When AgCaSeF in P4/nmm is calculated with r2SCAN+rVV10, the K0 is 70 GPa.